Simulation summary

formula, system, method, remark, result
formation of HCOO* and H* from HCOOH* on the Ir(111) slab with EtCp preadsorbed at a surface density of 1.9 nm⁻², 1.61 nm² cell, r²SCAN+rVV10//rev-vdW-DF2, the same calculation in rev-vdW-DF2 missed its lab check on clean surfaces' barriers; any barrier to entering the layer is left out, energy of the transition state relative to the gas-phase reactant -0.64 eV
the reaction HCOOH* → CHOH* + O* on Ru(0001) precovered with 1.3 (Cp) per nm², 1.59 nm² cell, RPBE//rev-vdW-DF2, any barrier to entering the layer is left out, energy of the transition state relative to the gas-phase reactant 0.90 eV
BH₃* dissociation to BH₂* and H* on the Mo(110) surface at a Cp precoverage of 2.3 nm⁻², 1.75 nm² cell, optB88-vdW//rev-vdW-DF2, "the same calculation in rev-vdW-DF2 missed its lab check on clean surfaces' barriers; the barrier may be too high, as the path starts above the reactants' lowest state; any barrier to entering the layer is left out", energy of the transition state relative to the gas-phase reactant -2.48 eV
reaction Rh(CH2CHCHCH2)(Cp)* → Rh(cyclo[CCHCHCHCH])(CH2CHCHCH2)* + H* on Rh(111) precovered with 10.2 O per nm², 1.57 nm² cell, rev-vdW-DF2, "this method missed its lab check on clean surfaces' barriers; only an estimate, as no saddle converged", "energy of the transition state relative to the gas-phase reactant -0.83 eV; energy of the transition state less that on the clean surface, both relative to the gas 1.47 eV"